The band of the Hf-O stretch of O bonded to C and Hf (mixed with the bend of OH bonded to Hf and Si; one mode per cell) at the reacting site after the step O-HfCl3* + MeOH → O-HfCl2(OMe)* + HCl (earlier: HfCl4 binds at O-H and loses Cl as HCl) on α-cristobalite SiO$_{2}$(101) surface with 4.9 single silanol groups per nm² (cell area 1.6 nm²) was studied in rev-vdW-DF2 (remark: the product may have lower forms), where its mean length of the bonds involved in the stretch equals 1.944 Å.